DFT results

We ran PBEsol ΔSCF on r²SCAN+rVV10 geometries on a surface N atom (bonded to H and 2 Si, and to Ru of the adsorbate; donating an H bond to N; 2.0 Å below the adsorbate-free surface's top heavy atom) beside intact adsorbed RuO4 on amorphous Si₃N₄ bearing 4.3 NH₂ groups and 4.3 NH groups per square nanometer (coverage = 0.86/nm2) (remark: its lab check passed, but had no case like this; one small patch, and a learned potential made the glass; the surface is metastable, as it has a lower form; a bond of the surface opens) and found that its EB(N 1s) (adsorbate-free surface E_vac = 0, calibrated to one experimental line) is 402.00 eV and its N 1s binding energy shift relative to the substrate peak is 0.84 eV.
When an N atom (bonded to 2 C and Si, and to Si of the surface) of intact adsorbed SiMe3(NMe2) on dehydrated amorphous SiO₂ surface exposing strained silicon atoms and bearing 1.4 free OH groups per square nanometer (coverage = 0.69/nm2) is calculated with HSE06 ΔSCF on r²SCAN+rVV10 geometries (remark: its lab check passed, but had no case like this; one small patch, and a learned potential made the glass; the surface is metastable, as it has a lower form), the EB(N 1s) (adsorbate-free surface E_vac = 0, calibrated to one experimental line) is 406.21 eV.